Formula & Functional & Result & measured \\
\hline
chalcopyrite ZnSnAs$_{2}$ & r²SCAN & theoretical density 5.48 g/cm^3; signed distance to the hull of all other phases (positive above) -93 meV/atom; cohesive energy of the solid 2.88 eV per atom & density = 5.53 g/cm³ (298 K, pycnometry) \\
rock-salt NdSb & r²SCAN & theoretical density 6.74 g/cm^3; signed distance to the hull of all other phases (positive above) -279 meV/atom; Fermi-level density of states 0.11 per eV per atom & - \\